Computed values

With rev-vdW-DF2, we obtain for the reaction CF3* → CF2* + F* on Rh(100) a length of the breaking C-F bond in the transition state of 1.95 Å, a magnitude of the imaginary vibrational wavenumber at the saddle point, slab kept rigid of 259 cm⁻¹, a Q_ads^TS (Bader, net) of -0.52 e and a ZPE correction to the forward barrier of -0.04 eV.